Calculated properties

Formula	Method	Remark	Result
Si3H8 adsorbed on the Si-terminated CoSi2(111) surface	rev-vdW-DF2	an adsorbed state has a lower form, perhaps behind a barrier	silicon–hydrogen bond length in the adsorbate 1.50 Å; silicon–silicon bond length in the adsorbate 2.35 Å
Ir(211) with adsorbed SiHOC(CH3)(CHC(CH3)(O))	rev-vdW-DF2	-	silicon–hydrogen bond length in the adsorbate 1.49 Å